Relaxed structures from a DFT study of Al on Zn's site next to interstitial H in ZnS (F-43m)

They can include metastable forms and reference structures, such as a clean host or a free molecule. Learned potentials proposed many of the starting structures, and made any amorphous part.

A periodic cell (AlHS128Zn127, charge +2), relaxed in HSE06:
257
Lattice="-10.8504 10.8504 10.8504 10.8504 -10.8504 10.8504 10.8504 10.8504 -10.8504" pbc="T T T"
H 9.057 11.776 -7.546
S 12.216 9.474 -6.797
Zn 8.154 8.089 -5.421
Zn 13.59 8.106 -5.415
S 14.923 4.073 -4.068
S 6.778 6.777 -4.068
S 12.205 6.781 -4.072
S 9.485 9.496 -4.08
S 6.782 12.199 -4.08
Zn 16.279 2.719 -2.72
Zn 8.139 5.418 -2.713
Zn 13.565 5.422 -2.71
Zn 5.426 8.14 -2.713
Zn 10.855 8.122 -2.701
Zn 8.141 10.855 -2.694
Zn 5.409 13.568 -2.701
Zn 2.709 16.278 -2.71
S 6.782 4.064 -1.358
S 12.2 4.074 -1.361
S 4.07 6.783 -1.359
S 9.488 6.782 -1.36
S 6.783 9.497 -1.363
S 12.205 9.493 -1.36
S 4.069 12.202 -1.36
S 1.36 14.914 -1.361
S 6.779 14.919 -1.36
S 4.061 1.352 -1.347
Zn 5.436 0.002 0.002
Zn 8.145 2.713 -0.002
Zn 13.542 2.719 -0.002
Zn 18.989 2.676 -0.041
Zn 2.755 2.76 -0.04
Zn 5.447 5.439 -0.015
Zn 10.847 5.427 -0.001
Zn 16.269 5.427 0.003
Zn 0.046 5.469 -0.04
Zn 8.141 8.142 0
Zn 13.564 8.134 0.002
Zn 2.725 8.16 -0.015
Zn 5.428 10.854 0
Zn 2.713 13.56 -0.001
Zn 0.005 16.255 -0.002
Zn 5.42 16.277 0.002
Zn 2.714 18.982 0.003
S 17.59 1.36 1.33
S 9.495 -1.355 1.357
S 4.059 -1.345 1.356
S 1.326 1.405 1.394
S 6.787 1.355 1.355
S 12.201 1.357 1.353
S -1.309 4.039 1.394
S 4.085 4.074 1.353
S 9.494 4.07 1.354
S 14.913 4.069 1.354
S 1.36 6.799 1.353
S 6.785 6.786 1.355
S 12.203 6.783 1.352
S 4.072 9.498 1.355
S 9.493 9.495 1.354
S 1.357 12.207 1.354
S 6.781 12.207 1.354
S 4.07 14.917 1.352
S 1.356 17.626 1.353
Zn 18.511 -0.477 2.284
Zn 5.429 -2.713 2.712
Zn 2.755 -0.015 2.749
Zn 8.144 -0.002 2.714
Zn 13.536 -0.009 2.705
Zn 5.457 2.718 2.708
Zn 10.845 2.714 2.713
Zn 16.217 2.714 2.729
Al 0.137 2.85 2.658
Zn 8.146 5.43 2.709
Zn 13.55 5.431 2.712
Zn -2.729 5.468 2.749
Zn 2.782 5.495 2.661
Zn 10.85 8.139 2.711
Zn 0.005 8.17 2.708
Zn 5.439 8.153 2.706
Zn -2.715 10.857 2.714
Zn 2.716 10.859 2.709
Zn 8.138 10.851 2.71
Zn 0.001 13.559 2.713
Zn 5.426 13.563 2.711
Zn 2.717 16.263 2.712
Zn 0.001 18.931 2.729
S 1.383 4.096 4.048
S 6.783 -1.359 4.067
S 12.2 -1.36 4.07
S 17.569 -1.418 4.094
S 4.086 1.36 4.068
S 9.495 1.354 4.068
S 14.894 1.354 4.068
S 6.789 4.072 4.068
S 12.202 4.073 4.067
S 17.611 4.079 4.053
S -1.353 6.799 4.068
S 4.081 6.794 4.074
S 9.496 6.784 4.068
S 1.359 9.502 4.068
S 6.785 9.498 4.071
S -1.359 12.208 4.068
S 4.071 12.209 4.067
S 9.491 12.204 4.067
S 1.36 14.915 4.067
S -1.36 17.608 4.068
S -1.093 1.621 4.214
Zn 8.139 -2.717 5.425
Zn 13.545 -2.712 5.43
Zn 5.447 -0.013 5.436
Zn 10.844 -0.002 5.427
Zn 16.227 0.017 5.429
Zn 8.144 2.708 5.422
Zn 13.539 2.723 5.433
Zn 5.442 5.429 5.42
Zn 10.849 5.431 5.425
Zn 16.243 5.453 5.436
Zn 8.141 8.137 5.419
Zn -2.726 8.16 5.436
Zn 2.716 8.155 5.42
Zn 10.848 10.849 5.415
Zn -0.005 10.858 5.422
Zn 5.424 10.854 5.419
Zn -2.716 13.558 5.427
Zn 2.718 13.562 5.425
Zn 8.136 13.562 5.415
Zn -5.426 16.258 5.43
Zn 0.009 16.252 5.433
Zn 2.772 2.685 5.454
Zn -0.029 5.486 5.454
Zn 0.161 -0.123 5.561
Zn -2.836 2.875 5.561
S 6.782 -4.073 6.785
S 12.197 -4.072 6.785
S 4.071 -1.359 6.78
S 9.49 -1.36 6.783
S 14.914 -1.359 6.782
S 1.387 1.375 6.814
S 6.783 1.358 6.781
S 12.202 1.353 6.781
S -1.338 4.101 6.815
S 4.072 4.079 6.778
S 9.499 4.064 6.774
S 14.918 4.068 6.779
S -4.072 6.784 6.78
S 1.366 6.786 6.778
S 6.785 6.783 6.78
S 12.21 6.786 6.783
S -1.356 9.497 6.781
S 4.07 9.498 6.78
S 9.497 9.493 6.781
S -4.074 12.203 6.783
S 1.351 12.212 6.774
S 6.78 12.211 6.781
S -6.786 14.91 6.785
S -1.36 14.915 6.781
Zn 8.139 -5.427 8.132
Zn 13.573 -5.414 8.122
Zn 5.431 -2.718 8.141
Zn 10.847 -2.709 8.137
Zn 8.14 -0.001 8.139
Zn 13.555 0.002 8.138
Zn 5.433 2.71 8.139
Zn 10.848 2.71 8.138
Zn 2.713 5.427 8.146
Zn 8.136 5.408 8.119
Zn -5.432 8.145 8.141
Zn -0.003 8.147 8.139
Zn 5.416 8.13 8.125
Zn 10.856 8.142 8.131
Zn 2.694 10.849 8.119
Zn 8.124 10.837 8.11
Zn -2.715 10.853 8.139
Zn -5.423 13.56 8.137
Zn -0.003 13.561 8.138
Zn 2.749 -0.015 8.174
Zn 0.004 2.718 8.184
Zn -2.728 5.463 8.175
S 6.795 -6.786 9.515
S 12.206 -6.781 9.485
S 4.072 -4.072 9.495
S 9.489 -4.076 9.503
S 6.782 -1.359 9.494
S 12.201 -1.355 9.492
S -1.357 1.356 9.498
S 4.081 1.362 9.503
S 9.492 1.356 9.492
S 1.362 4.076 9.504
S 6.782 4.069 9.491
S -6.785 6.785 9.495
S -1.352 6.794 9.503
S 4.068 6.782 9.493
S 9.51 6.757 9.471
S -9.499 9.508 9.515
S -4.072 9.496 9.494
S 1.356 9.496 9.491
S 6.778 9.491 9.493
S -1.357 12.206 9.492
S 4.044 12.224 9.471
Zn 10.85 0.008 10.848
Zn 8.136 2.707 10.847
Zn 5.415 5.41 10.842
Zn 2.697 8.128 10.842
Zn 8.124 8.062 10.781
Zn -0.006 10.85 10.847
Zn 5.349 10.837 10.781
Zn 10.813 10.852 10.809
Zn 8.139 -2.701 10.852
Zn 0.004 -0.005 10.859
Zn 5.434 -0.003 10.858
Zn -2.718 2.717 10.859
Zn 2.715 2.708 10.86
Zn -0.005 5.429 10.86
Zn -2.716 8.147 10.858
S 6.792 -4.078 12.207
S 4.071 -1.36 12.203
S 9.492 -1.35 12.205
S 1.356 1.354 12.206
S 6.782 1.358 12.208
S -1.359 4.069 12.206
S 4.067 4.067 12.209
S 9.494 4.064 12.204
S -4.073 6.785 12.203
S 1.353 6.781 12.209
S 6.774 6.776 12.205
S 4.062 9.488 12.205
S 9.497 9.452 12.18
Zn 5.424 -2.708 13.563
Zn 2.713 -0.003 13.561
Zn -0.007 2.706 13.56
Zn 5.422 2.706 13.563
Zn -2.717 5.427 13.561
Zn 2.688 5.402 13.558
Zn 8.128 5.399 13.555
Zn -0.007 8.135 13.563
Zn 5.342 8.056 13.558
S 4.062 -4.062 14.912
S 1.355 -1.356 14.916
S 6.778 -1.354 14.917
S 4.066 1.353 14.917
S -4.069 4.068 14.916
S 1.344 4.057 14.922
S 6.777 4.063 14.92
S 4.033 6.746 14.939
S -6.776 6.775 14.912
S -1.361 6.78 14.917
Zn 2.707 -2.705 16.274
Zn 5.42 0.002 16.276
Zn 2.712 2.709 16.268
Zn -5.418 5.42 16.274
Zn -0.005 5.426 16.268
S 4.064 -1.355 17.635
S 1.356 1.352 17.628
S -1.362 4.069 17.628
Zn 2.71 0.002 18.982
Zn 0.008 2.721 18.953
S -1.356 1.358 20.323

A periodic cell (AlHS128Zn127), relaxed in HSE06:
257
Lattice="-10.8504 10.8504 10.8504 10.8504 -10.8504 10.8504 10.8504 10.8504 -10.8504" pbc="T T T"
S 9.497 9.49 -9.492
Zn 10.853 8.135 -8.132
Zn 8.146 10.844 -8.131
S 9.498 6.778 -6.777
S 6.784 9.49 -6.777
S 12.209 9.488 -6.775
Zn 5.421 5.424 -5.422
Zn 10.865 5.432 -5.416
Zn 8.143 8.134 -5.422
Zn 13.56 8.124 -5.411
Zn 5.427 10.837 -5.413
Zn 10.853 10.845 -5.422
S 6.779 6.782 -4.069
S 4.063 9.491 -4.065
S 9.498 9.49 -4.065
S 6.782 12.205 -4.066
S 4.07 14.921 -4.064
S 12.226 6.759 -4.046
Zn 16.217 2.755 -2.654
Zn 8.133 5.425 -2.712
Zn 13.604 5.369 -2.656
Zn 5.421 8.135 -2.711
Zn 10.865 8.129 -2.719
Zn 8.14 10.847 -2.711
Zn 2.711 10.852 -2.709
Zn 5.427 13.562 -2.709
Zn 2.711 16.277 -2.709
S 4.067 1.358 -1.355
S 6.776 4.07 -1.357
S 12.088 4.065 -1.352
S 4.065 6.781 -1.357
S 9.482 6.794 -1.359
S 1.355 9.495 -1.355
S 6.775 9.497 -1.358
S 4.068 12.208 -1.354
S 1.357 14.918 -1.354
H 14.812 3.959 -1.248
Al 13.86 3.009 -0.297
Zn 0.003 -0.004 0.001
Zn 5.422 0.001 0.002
Zn 10.919 0.07 -0.002
Zn 2.708 2.715 -0.002
Zn 8.127 2.714 -0.001
Zn 5.421 5.427 0.002
Zn 16.219 5.368 -0.041
Zn 10.79 5.455 0.041
Zn 2.71 8.137 0
Zn 8.128 8.147 0.003
Zn 5.423 10.852 0.002
Zn 2.714 13.565 0.004
Zn 0.002 16.273 0.002
S 12.369 1.519 1.194
S 9.538 -1.312 1.338
S 4.068 -1.355 1.357
S 1.357 1.355 1.358
S 6.779 1.356 1.357
S 17.636 1.351 1.362
S -1.35 4.069 1.362
S 4.067 4.068 1.355
S 9.475 4.065 1.37
S 1.355 6.78 1.356
S 6.779 6.783 1.359
S 12.201 6.786 1.362
S 4.068 9.492 1.355
S 9.49 9.498 1.359
S 1.354 12.205 1.356
S 6.78 12.207 1.358
S 4.073 14.924 1.357
S 1.356 17.631 1.358
S 14.914 4.065 1.476
Zn 13.565 0.069 2.643
Zn 10.919 2.715 2.643
Zn 5.432 -2.706 2.712
Zn 10.859 -2.693 2.704
Zn 16.278 -2.724 2.726
Zn 2.711 -0.004 2.717
Zn 8.157 0.009 2.704
Zn 0.003 2.711 2.716
Zn 5.421 2.711 2.712
Zn 2.71 5.423 2.711
Zn 8.126 5.427 2.726
Zn -0.006 8.135 2.71
Zn 5.424 8.141 2.716
Zn 10.843 8.146 2.72
Zn 2.711 10.847 2.709
Zn 8.135 10.853 2.718
Zn -0.004 13.562 2.709
Zn 5.427 13.566 2.715
Zn -2.71 16.274 2.716
Zn 2.716 16.277 2.715
Zn 16.306 2.672 2.773
Zn 13.522 5.455 2.773
S 12.225 -1.312 4.025
S 9.538 1.375 4.025
S 4.072 -4.061 4.064
S 9.503 -4.054 4.06
S 14.914 -4.072 4.072
S 6.796 -1.347 4.06
S 14.915 1.343 4.088
S -1.353 1.354 4.073
S 4.068 1.356 4.068
S -4.057 4.072 4.081
S 1.357 4.068 4.072
S 6.778 4.064 4.072
S 12.193 4.065 4.088
S -1.361 6.778 4.065
S 4.07 6.776 4.066
S 9.489 6.784 4.073
S 1.354 9.49 4.066
S 6.777 9.498 4.074
S -1.361 12.204 4.066
S 4.069 12.201 4.063
S 9.487 12.21 4.076
S 1.35 14.919 4.063
Zn 10.851 -5.418 5.418
Zn 8.14 -2.71 5.423
Zn 13.557 -2.688 5.401
Zn 5.432 0.001 5.419
Zn 10.859 0.009 5.406
Zn -2.704 2.71 5.435
Zn 2.712 2.71 5.427
Zn 8.162 2.707 5.401
Zn 13.564 2.714 5.436
Zn -5.426 5.425 5.43
Zn -0.004 5.424 5.422
Zn 5.424 5.421 5.428
Zn 10.837 5.428 5.437
Zn -2.716 8.134 5.42
Zn 2.71 8.128 5.416
Zn 8.134 8.143 5.429
Zn -0.007 10.844 5.417
Zn 5.432 10.866 5.435
Zn 10.845 10.853 5.428
Zn -2.722 13.561 5.417
Zn 2.708 13.559 5.406
Zn 8.123 13.56 5.44
S 4.062 14.914 6.742
S 14.916 -6.781 6.783
S 6.783 -4.067 6.78
S 12.209 -4.053 6.766
S 4.072 -1.351 6.774
S 9.503 -1.347 6.767
S 1.356 1.355 6.783
S 6.797 1.359 6.766
S 12.206 1.356 6.784
S -1.354 4.071 6.788
S 4.069 4.066 6.783
S 9.491 4.064 6.785
S -4.069 6.782 6.784
S 1.354 6.779 6.78
S 6.781 6.779 6.781
S 12.204 6.783 6.784
S -6.78 9.497 6.788
S -1.361 9.49 6.779
S 4.071 9.482 6.769
S 9.489 9.498 6.785
S -4.072 12.205 6.781
S 1.35 12.201 6.778
S 6.757 12.228 6.806
S -1.368 14.922 6.77
Zn 10.848 -8.134 8.136
Zn 8.148 -5.422 8.135
Zn 13.557 -5.416 8.129
Zn 5.428 -2.702 8.135
Zn 10.851 -2.706 8.131
Zn 2.716 -0.002 8.136
Zn 8.144 0.001 8.131
Zn 0.002 2.711 8.14
Zn 5.434 2.707 8.129
Zn 10.851 2.711 8.141
Zn -2.716 5.424 8.142
Zn 2.711 5.422 8.136
Zn 8.135 5.421 8.139
Zn -5.427 8.135 8.142
Zn -0.014 8.126 8.136
Zn 5.425 8.133 8.138
Zn 10.847 8.141 8.139
Zn -2.724 10.837 8.136
Zn 2.671 10.789 8.108
Zn -8.14 10.852 8.14
Zn 8.128 10.866 8.131
Zn -0.061 13.522 8.108
Zn -5.429 13.562 8.136
S 6.821 -6.787 9.5
S 12.206 -6.777 9.49
S 9.499 -4.061 9.491
S 4.063 -4.03 9.5
S 6.788 -1.351 9.491
S 1.35 -1.35 9.494
S -1.359 1.358 9.495
S 4.073 1.356 9.49
S 9.495 1.356 9.495
S -4.07 4.069 9.498
S 1.357 4.067 9.495
S 6.78 4.066 9.494
S -6.781 6.781 9.498
S -1.36 6.778 9.5
S 4.07 6.777 9.493
S 9.497 6.776 9.493
S -9.493 9.492 9.495
S -4.073 9.491 9.5
S 1.342 9.475 9.498
S 6.793 9.482 9.492
S 4.064 12.086 9.499
S -1.376 12.193 9.498
Zn 10.848 -5.423 10.847
Zn 5.427 -0.002 10.847
Zn 2.714 2.709 10.849
Zn 2.714 8.127 10.849
Zn 8.157 -8.142 10.855
Zn 2.708 -2.693 10.855
Zn 8.124 -2.726 10.853
Zn -0.004 0.004 10.852
Zn 10.846 -0.004 10.852
Zn -2.714 2.713 10.853
Zn 8.136 2.71 10.85
Zn -5.417 5.434 10.856
Zn 0.001 5.422 10.852
Zn 5.427 5.422 10.852
Zn -8.138 8.137 10.853
Zn 8.146 8.128 10.853
Zn -2.688 8.162 10.856
Zn 5.455 10.789 10.891
S 6.758 -4.092 12.187
S 9.487 -1.363 12.204
S 4.069 -1.35 12.213
S 1.354 1.357 12.209
S 6.78 1.355 12.207
S -1.356 4.068 12.208
S 4.068 4.067 12.206
S 9.491 4.068 12.205
S -4.054 6.797 12.205
S 1.355 6.779 12.207
S 6.782 6.779 12.209
S 4.065 9.475 12.221
Zn 8.128 -5.419 13.548
Zn 5.431 -2.722 13.549
Zn 2.711 0.004 13.567
Zn 8.135 -0.005 13.56
Zn -0.004 2.711 13.567
Zn 5.423 2.711 13.561
Zn -2.706 5.432 13.562
Zn 2.711 5.422 13.562
S 4.071 -4.057 14.931
S 1.354 -1.353 14.924
S 6.777 -1.361 14.916
S 4.068 1.358 14.922
S -4.062 4.073 14.915
S 1.355 4.068 14.919
S 6.775 4.07 14.917
Zn 2.71 -2.704 16.285
Zn 5.424 -0.003 16.273
Zn 2.71 2.713 16.277
Zn -5.422 5.428 16.265
S 1.355 1.357 17.633
S -1.352 4.073 17.625
S -1.35 1.35 20.345

A periodic cell (AlHS128Zn127, charge +2), relaxed in DD-r2SCAN (18.4% exact exchange):
257
Lattice="-10.7864 10.7864 10.7864 10.7864 -10.7864 10.7864 10.7864 10.7864 -10.7864" pbc="T T T"
H 8.998 11.687 -7.506
S 12.144 9.42 -6.756
Zn 8.106 8.042 -5.386
Zn 13.51 8.061 -5.383
S 9.429 9.44 -4.054
S 6.743 12.126 -4.054
S 9.435 4.042 -4.044
S 14.835 4.051 -4.043
S 6.738 6.738 -4.042
S 12.133 6.742 -4.047
S 4.04 9.435 -4.042
S 4.045 14.83 -4.047
Zn 10.784 2.696 -2.696
Zn 16.184 2.705 -2.703
Zn 8.092 5.386 -2.695
Zn 13.484 5.392 -2.694
Zn 5.394 8.091 -2.694
Zn 10.791 8.076 -2.684
Zn 8.093 10.79 -2.675
Zn 5.378 13.488 -2.684
Zn 2.695 16.182 -2.694
S 12.129 4.051 -1.352
S 9.433 6.743 -1.35
S 6.743 9.44 -1.352
S 4.046 12.13 -1.35
S 1.354 14.826 -1.352
S 4.039 1.343 -1.339
S 9.438 1.348 -1.349
S 6.742 4.041 -1.348
S 4.045 6.743 -1.348
Zn 5.407 0.002 0.002
Zn 10.782 0 -0.002
Zn 2.74 2.742 -0.038
Zn 8.098 2.698 -0.001
Zn 13.462 2.704 -0.001
Zn 18.877 2.664 -0.041
Zn 0.045 5.437 -0.038
Zn 5.415 5.406 -0.012
Zn 10.783 5.396 0.001
Zn 16.172 5.398 0.003
Zn 2.709 8.112 -0.012
Zn 8.093 8.094 0.002
Zn 0 10.795 -0.001
Zn 5.397 10.79 0.002
Zn 2.698 13.481 0.001
Zn 0.007 16.16 0
Zn 2.7 18.869 0.003
S 4.037 -1.337 1.348
S 6.748 1.348 1.348
S 12.13 1.35 1.347
S 17.488 1.356 1.324
S 4.061 4.049 1.347
S 9.439 4.047 1.348
S 14.825 4.047 1.346
S 6.745 6.746 1.349
S 12.132 6.744 1.345
S 1.352 6.758 1.347
S -1.35 9.445 1.348
S 4.049 9.442 1.349
S 9.438 9.439 1.348
S 1.35 12.136 1.348
S 6.742 12.135 1.348
S -1.348 14.828 1.347
S 4.047 14.829 1.345
S 1.349 17.523 1.346
S 9.44 -1.346 1.35
S 1.321 1.393 1.384
S -1.304 4.018 1.384
Zn 18.401 -0.474 2.269
Al 0.133 2.83 2.645
Zn 2.766 5.463 2.649
Zn 5.399 -2.696 2.697
Zn 10.78 -2.698 2.698
Zn 2.74 -0.016 2.732
Zn 8.097 -0.001 2.699
Zn 13.457 -0.008 2.691
Zn 5.425 2.703 2.694
Zn 10.782 2.699 2.698
Zn 16.122 2.7 2.714
Zn -2.713 5.437 2.732
Zn 8.099 5.398 2.695
Zn 13.471 5.4 2.697
Zn 0.005 8.122 2.694
Zn 5.408 8.105 2.693
Zn 10.786 8.092 2.696
Zn -2.698 10.794 2.7
Zn 2.701 10.796 2.695
Zn 8.091 10.788 2.695
Zn 0.002 13.479 2.698
Zn 5.395 13.484 2.696
Zn 2.703 16.168 2.697
Zn 0.003 18.82 2.714
S 9.435 -4.045 4.044
S 12.129 -1.351 4.048
S 6.743 -1.35 4.044
S 9.44 1.347 4.045
S 14.808 1.346 4.045
S 4.062 1.353 4.045
S 6.749 4.049 4.046
S 12.131 4.05 4.044
S 1.376 4.073 4.029
S 17.509 4.055 4.03
S 9.441 6.745 4.045
S -1.344 6.759 4.045
S 1.352 9.447 4.046
S 6.746 9.443 4.049
S -1.35 12.137 4.045
S 4.048 12.138 4.045
S 9.436 12.133 4.045
S -4.049 14.827 4.048
S 1.352 14.829 4.044
S -1.351 17.505 4.045
S 17.47 -1.406 4.074
S 4.058 6.755 4.053
S -1.098 1.598 4.19
Zn 8.092 -2.7 5.394
Zn 13.466 -2.696 5.401
Zn 5.415 -0.011 5.404
Zn 10.781 -0.001 5.396
Zn 16.131 0.017 5.4
Zn 2.757 2.672 5.424
Zn 8.097 2.694 5.392
Zn 13.46 2.707 5.402
Zn 5.412 5.399 5.391
Zn 10.786 5.4 5.394
Zn 16.15 5.421 5.404
Zn -0.026 5.454 5.424
Zn -2.708 8.112 5.404
Zn 2.701 8.109 5.391
Zn 8.094 8.091 5.389
Zn -0.004 10.795 5.392
Zn 5.393 10.792 5.389
Zn -2.699 13.478 5.396
Zn 2.702 13.483 5.394
Zn -5.393 16.163 5.401
Zn 0.01 16.157 5.402
Zn 0.157 -0.12 5.528
Zn -2.818 2.853 5.527
S 9.433 -6.74 6.739
S 6.742 -4.047 6.745
S 12.125 -4.048 6.747
S 9.434 -1.351 6.744
S 4.046 -1.349 6.741
S 12.131 1.346 6.743
S 6.744 1.351 6.742
S 9.444 4.041 6.736
S 4.05 4.057 6.741
S -4.046 6.743 6.741
S 1.36 6.747 6.741
S 6.747 6.745 6.743
S 12.14 6.746 6.744
S -6.745 9.439 6.745
S -1.346 9.441 6.742
S 4.048 9.444 6.743
S 9.443 9.438 6.743
S -4.048 12.132 6.744
S 1.344 12.141 6.735
S 6.741 12.14 6.743
S -6.745 14.822 6.747
S 1.378 1.369 6.774
S -1.329 4.075 6.774
Zn 8.09 -5.393 8.083
Zn 13.493 -5.382 8.076
Zn 5.399 -2.7 8.094
Zn 10.783 -2.693 8.09
Zn 2.732 -0.012 8.127
Zn 8.092 0.001 8.092
Zn 13.475 0.002 8.092
Zn 0.006 2.703 8.137
Zn 5.403 2.696 8.093
Zn 10.785 2.695 8.091
Zn -2.71 5.429 8.126
Zn 2.699 5.397 8.101
Zn 8.09 5.377 8.073
Zn -5.397 8.096 8.093
Zn -0.001 8.1 8.093
Zn 5.387 8.084 8.08
Zn 10.794 8.095 8.083
Zn -2.697 10.789 8.092
Zn 2.68 10.787 8.073
Zn 8.078 10.775 8.064
Zn -5.39 13.48 8.09
S 12.134 -6.742 9.431
S 9.433 -4.05 9.448
S 4.047 -4.046 9.439
S 1.347 -1.348 9.436
S 6.742 -1.349 9.439
S 12.13 -1.347 9.438
S -1.348 1.349 9.444
S 9.437 1.349 9.437
S 4.057 1.356 9.448
S -4.045 4.044 9.435
S 6.744 4.047 9.437
S 1.356 4.053 9.449
S -6.743 6.745 9.439
S 4.047 6.744 9.44
S 9.456 6.719 9.417
S -1.342 6.754 9.448
S -4.046 9.439 9.439
S 1.35 9.441 9.437
S 6.74 9.438 9.44
S 4.021 12.154 9.417
S 6.754 -6.743 9.459
S -9.44 9.452 9.459
Zn 8.079 8.017 10.72
Zn 5.319 10.777 10.72
Zn 10.753 10.788 10.745
Zn 2.697 -2.699 10.789
Zn 8.091 -2.683 10.788
Zn 0.004 -0.004 10.797
Zn 5.402 -0.001 10.795
Zn -2.701 2.702 10.797
Zn 2.7 2.694 10.798
Zn 8.09 2.693 10.785
Zn -5.396 5.395 10.789
Zn -0.003 5.398 10.798
Zn 5.385 5.381 10.781
Zn -2.698 8.099 10.795
Zn 2.683 8.082 10.781
S 6.752 -4.052 12.134
S 4.048 -1.35 12.132
S 1.349 1.347 12.135
S 6.743 1.351 12.137
S -1.35 4.046 12.135
S 4.045 4.045 12.139
S -4.048 6.745 12.132
S 1.347 6.742 12.139
S 6.737 6.739 12.136
S 4.042 9.434 12.135
S 9.444 9.399 12.111
Zn 5.393 -2.691 13.483
Zn 2.698 -0.002 13.482
Zn -0.006 2.691 13.481
Zn 5.391 2.691 13.485
Zn -2.699 5.395 13.482
Zn 2.674 5.371 13.48
Zn 8.081 5.368 13.477
Zn 5.313 8.011 13.482
S 4.039 -4.038 14.824
S 1.348 -1.347 14.829
S 6.739 -1.346 14.83
S 4.044 1.346 14.83
S -4.044 4.045 14.829
S 1.337 4.034 14.835
S -6.735 6.737 14.824
S 4.011 6.708 14.853
Zn 2.692 -2.689 16.178
Zn -0.001 0 16.17
Zn 5.389 0.002 16.18
Zn -2.697 2.697 16.17
Zn 2.697 2.693 16.173
Zn -5.386 5.39 16.178
Zn -0.004 5.395 16.173
S 1.349 1.344 17.525
Zn 0.008 2.705 18.843
Zn 2.696 0.001 18.87
S -1.346 1.351 20.205
